Simulation summary

When the neutral vanadium vacancy (Vac_V) in a sheet of F8MgO2V2 (supercell of 26 atoms) is calculated with r2SCAN+D3(BJ)-ATM, the theoretical largest spacing between adjacent energy levels near the Fermi level is 1.472 eV and the theoretical energy gap between occupied and unoccupied states is 0.543 eV. When a neutral Te-on-S antisite (site 1 of 2) in Mo3S3SeTe2 in Cm (36-atom cell, from the pure elements) is calculated with r2SCAN+D3(BJ), the defect formation energy is 1.24 eV. When aluminum replacing mercury (AlHg) in monoclinic Ag2HgSe2SiTe2 in C2, #5 (1-in-4 replacement) is calculated with B1WC (remark: doubtful), the net spin magnetization integrated over the cell is 0.500 μB and the largest local magnetic moment (spin contribution) is 0.046 μB. We ran optB86b-vdW on a neutral Pt vacancy in Ba2PtSi in R3m (28-atom cell, from the pure elements) (remark: doubtful: it includes the strain energy of another functional's geometry) and found that its defect formation energy is 2.44 eV. We ran HISS on tetragonal H5La2 (110) in I4_1/amd, #141 (9.7 Å thin film) and found that its density of states within about 0.2 eV of the Fermi energy is 0.168 states/eV per atom. When gallium replacing boron (GaB) (3-fold site) in hexagonal B3Ru2 in P6_3/mmc, #194 (16.7% Ga substitution) is calculated with DFT-PBEsol, the density of states within about 0.4 eV of the Fermi energy is 0.308 states/eV per atom. We ran optPBE-vdW on tetragonal PdSi3Sr (100) in I4mm, #107 (8.5 Å thin film) and found that its WF is 3.99 eV. When the (11-20) surface of CsSrSbBr6 in P312 (11.4 Å film) is calculated with HSE12 (remark: doubtful: the cells may differ in a second way, such as a distortion that only some of them made, so their differences needn't come from the stated change), the ionisation energy is 7.22 eV.